First-principles data

DD-PBE0 on HSE06 geometries run on wurtzite aluminium nitride, Ni dopant on an Al site (Ni_Al), charge -1, spin 1, about Cs symmetry, nucleus: Al with 4 N at 1.86 to 1.90 Å, 3.04 Å from the atom with the most spin (remark: the isotropic part lacks core polarization) finished: isotropic hyperfine parameter a for ²⁷Al = 3.07 MHz, axial part b of the aluminum-27 hyperfine interaction (A∥ = A_iso + 2b) = 0.69 MHz
r2SCAN on HSE06 geometries run on alpha-aluminium oxide in R-3c, Ir at an interstitial site (Ir_i), charge 0, spin 1/2, about C1 symmetry, nucleus: Al with 6 O at 1.85 to 1.97 Å, 4.11 Å from the atom with the most spin (remark: this charge is never the stable one; the isotropic part lacks core polarization) finished: isotropic hyperfine parameter a for ²⁷Al = 19.2 MHz, axial part b of the aluminum-27 hyperfine interaction (A∥ = A_iso + 2b) = 1.51 MHz